Simulation summary

Task: estimate the HSE06 hybrid DFT result for KLiMnO<sub>2</sub> (C2/m) (nonmagnetic calculation).
Answer: calculated E<sub>gap</sub> 0.84 eV

Q: What does vdW-DF-cx give for Pt<sub>5</sub>Zn (P4/mmm)?
A: The cell volume per atom is 14.8 Å³/atom.

Q: What does DFT (PBEsol) give for Ag4Au4Al (Cm) (+2% biaxial strain in the (001) plane, other dimensions held)?
A: The electronic DOS in a window of about ±0.2 eV centered on the Fermi energy is 0.304 states/eV per atom, the strain energy E<sub>s</sub> is 11.38 meV/atom and the average of the two in-plane principal stresses (tension taken as positive) is 5.184 GPa.

Q: What does HISS give for BaNi<sub>2</sub>Ge (P6<sub>3</sub>/mmc)?
A: The calculated E<sub>gap</sub> is 0.00 eV.